Simulation summary

formula, system, method, remark, initial-state O 1s binding-energy shift (relative to its element's mean in the defect-free film) [eV], initial-state O 1s binding-energy shift (relative to the same atom without the defect) [eV]
amorphous InGaZnO4 (cooled at 270 K/ps), "O atom (bonded to 1 In, 1 Ga and 1 Zn; 3.97 Å from the defect) at interstitial H (charge -1; as a hydroxyl; nearest metals Zn at 2.6 Å, In at 2.7 Å, In at 2.7 Å, In at 2.7 Å and In at 2.9 Å)", DFT-r2SCAN, "not checked against measurements; a learned potential made the glass; it may ionize in a larger cell; metals trap two of the electrons, and in HSE06 such forms are almost never as stable as charge +1; without the cell's charged background, about 0.2 eV higher per unit of positive charge; with the core hole its sign may differ", -0.04, 0.28